DFT results

formula, case, theory, remark, ΔE_rxn (species adsorbed separately) [eV]
dissociation of SiH2N(C(CH3)(NCH3))(CH3)* into Me-amd* and SiH2* on Ni(111), "Me-amd: N,N'-dimethylacetamidinate", optB88-vdW//rev-vdW-DF2, not checked against measurements, 0.06